## YFeB in #129
r2SCAN+rVV10 results
energy per unit area required to peel a layer from the bulk: 107.8 meV/Å^2
energy of exfoliation: 212 meV atom⁻¹
monolayer DOS at E_F: 0.24 per eV per atom
valence–conduction band overlap in the monolayer: 0.49 eV
work function of the layer: 3.39 eV

## Mg2ZrN2 in P-3m1
r2SCAN+rVV10 results
energy per unit area required to peel a layer from the bulk: 136.4 meV/Å^2
energy of exfoliation: 240 meV atom⁻¹
E_exf (lower-energy stacking): 140.8 meV/Å^2
monolayer DOS at E_F: 0.23 per eV per atom
work function of the layer: 4.54 eV

## GaSeCl in #31
r2SCAN+rVV10 results
energy per unit area required to peel a layer from the bulk: 13.3 meV/Å^2
energy of exfoliation: 46 meV atom⁻¹
monolayer ionization energy: 7.63 eV
electron affinity (EA) of a single layer: 4.23 eV
monolayer thickness t (top to bottom atomic plane): 5.32 Å

## KPuBr4 in #12
r2SCAN+rVV10 results
energy per unit area required to peel a layer from the bulk: 10.0 meV/Å^2
energy of exfoliation: 62 meV atom⁻¹
monolayer ionization energy: 5.99 eV
electron affinity (EA) of a single layer: 5.10 eV

## titanium ditelluride in #166
r2SCAN+rVV10 results
energy per unit area required to peel a layer from the bulk: 19.8 meV/Å^2
energy of exfoliation: 81 meV atom⁻¹
E_exf (lower-energy stacking): 22.5 meV/Å^2
monolayer DOS at E_F: 0.44 per eV per atom
work function of the layer: 4.96 eV

## cobalt ditelluride in #164
r2SCAN+rVV10 results
energy per unit area required to peel a layer from the bulk: 39.1 meV/Å^2
energy of exfoliation: 159 meV atom⁻¹
monolayer DOS at E_F: 0.48 per eV per atom
work function of the layer: 5.21 eV
monolayer thickness t (top to bottom atomic plane): 2.96 Å

## MnSb2F12 in #2
r2SCAN+U+rVV10 results
energy per unit area required to peel a layer from the bulk: 14.3 meV/Å^2
energy of exfoliation: 21 meV atom⁻¹
monolayer ionization energy: 9.30 eV

## TiS5 in Cmcm
r2SCAN+rVV10 results
energy per unit area required to peel a layer from the bulk: 18.5 meV/Å^2
energy of exfoliation: 58 meV atom⁻¹
work function of the layer: 5.22 eV
monolayer thickness t (top to bottom atomic plane): 4.77 Å
centre-to-centre layer separation in the crystal: 6.41 Å

## UIBrF in R3m
r2SCAN+rVV10 results
energy per unit area required to peel a layer from the bulk: 12.7 meV/Å^2
energy of exfoliation: 49 meV atom⁻¹
monolayer ionization energy: 4.65 eV

## Sr2CuO2I2 in #139
r2SCAN+rVV10 results
energy per unit area required to peel a layer from the bulk: 16.1 meV/Å^2
energy of exfoliation: 37 meV atom⁻¹
monolayer ionization energy: 6.45 eV

## LaCoB in #129
r2SCAN+rVV10 results
energy per unit area required to peel a layer from the bulk: 75.6 meV/Å^2
energy of exfoliation: 161 meV atom⁻¹
monolayer DOS at E_F: 0.69 per eV per atom
work function of the layer: 3.20 eV
M_tot (monolayer): 0.48 μB per formula unit

## Ta2WTe6 in #12
r2SCAN+rVV10 results
energy per unit area required to peel a layer from the bulk: 23.2 meV/Å^2
energy of exfoliation: 89 meV atom⁻¹
monolayer DOS at E_F: 0.29 per eV per atom
valence–conduction band overlap in the monolayer: 0.13 eV
work function of the layer: 4.78 eV

## zirconium molybdate in #164
r2SCAN+rVV10 results
energy per unit area required to peel a layer from the bulk: 29.4 meV/Å^2
energy of exfoliation: 81 meV atom⁻¹
monolayer ionization energy: 9.17 eV
electron affinity (EA) of a single layer: 5.43 eV

## CaHPO4·2H2O in Cc
r2SCAN+rVV10 results
energy per unit area required to peel a layer from the bulk: 40.5 meV/Å^2
energy of exfoliation: 49 meV atom⁻¹
exfoliation energy E_exf with the layer frozen at its bulk geometry: 63.0 meV/Å^2
monolayer ionization energy: 6.51 eV

## HfSnCl6 in #163
r2SCAN+rVV10 results
energy per unit area required to peel a layer from the bulk: 9.8 meV/Å^2
energy of exfoliation: 50 meV atom⁻¹
monolayer ionization energy: 7.15 eV
electron affinity (EA) of a single layer: 3.54 eV

## MnPt2Se6 in #12
r2SCAN+rVV10 results
energy per unit area required to peel a layer from the bulk: 20.0 meV/Å^2
energy of exfoliation: 76 meV atom⁻¹
E_exf (lower-energy stacking): 20.8 meV/Å^2

## PdCr2Te6 in #162
r2SCAN+rVV10 results
energy per unit area required to peel a layer from the bulk: 23.5 meV/Å^2
energy of exfoliation: 105 meV atom⁻¹
exfoliation energy E_exf with the layer frozen at its bulk geometry: 35.5 meV/Å^2
E_exf (lower-energy stacking): 23.7 meV/Å^2
monolayer DOS at E_F: 0.27 per eV per atom

## NaY(IO3)4 in #9
r2SCAN+rVV10 results
energy per unit area required to peel a layer from the bulk: 58.4 meV/Å^2
energy of exfoliation: 56 meV atom⁻¹
ΔV_vac across the monolayer: 0.17 eV

## Cu2CrTe4 in #111
r2SCAN+rVV10 results
energy per unit area required to peel a layer from the bulk: 28.7 meV/Å^2
energy of exfoliation: 130 meV atom⁻¹
monolayer DOS at E_F: 0.44 per eV per atom
work function of the layer: 4.92 eV
monolayer thickness t (top to bottom atomic plane): 3.12 Å

## C8H24Cu5N34 in #2
r2SCAN+rVV10 results
energy per unit area required to peel a layer from the bulk: 15.8 meV/Å^2
energy of exfoliation: 15 meV atom⁻¹
monolayer ionization energy: 4.89 eV
electron affinity (EA) of a single layer: 4.05 eV

## YAsS4 in #2
r2SCAN+rVV10 results
energy per unit area required to peel a layer from the bulk: 14.8 meV/Å^2
energy of exfoliation: 53 meV atom⁻¹
monolayer ionization energy: 6.99 eV
electron affinity (EA) of a single layer: 4.92 eV

## SrBi2O4 in #12
r2SCAN+rVV10 results
energy per unit area required to peel a layer from the bulk: 22.0 meV/Å^2
energy of exfoliation: 41 meV atom⁻¹
monolayer ionization energy: 4.90 eV

## dichromium pentoxide in #63
r2SCAN+U+rVV10 results
energy per unit area required to peel a layer from the bulk: 7.8 meV/Å^2
energy of exfoliation: 22 meV atom⁻¹
exfoliation energy E_exf with the layer frozen at its bulk geometry: 11.8 meV/Å^2
E_exf (lower-energy stacking): 15.1 meV/Å^2

## La2GeBrCl in #156
r2SCAN+rVV10 results
energy per unit area required to peel a layer from the bulk: 14.2 meV/Å^2
energy of exfoliation: 48 meV atom⁻¹
ΔV_vac across the monolayer: 0.32 eV
monolayer thickness t (top to bottom atomic plane): 6.76 Å